ScOBr (scandium oxybromide), Zr_Sc in a sheet, 1/8 substitution | PBEsol (remark: doubtful) | WF: 3.69 eV
Ir4CoAl5 [P4/mmm], (110) surface, 8.4 Å film | HSE12s (remark: doubtful) | WF: 4.97 eV
(11-20) Bi2AsS surface [#166], 6.0 Å thick film | TM | WF: 4.37 eV
Ta3W2Mo2 [P-1], (010) surface, 17.9 Å film | r2SCAN (remark: doubtful: a label or description may not fit the structure that was computed) | WF: 4.37 eV